r²SCAN with HSE06 band edges predicts that the 4H-SiC(000-1)/Pt₃Si interface (remark: this method failed its lab check) has an electron barrier of 1.30 eV and a hole barrier of 1.84 eV.
r²SCAN+rVV10 gives ZnCN₂(100) on a CdGeAs₂(110) substrate a work of separation of 0.49 J/m², a shortest distance across of 1.96 Å and an interface dipole of 0.18 eV.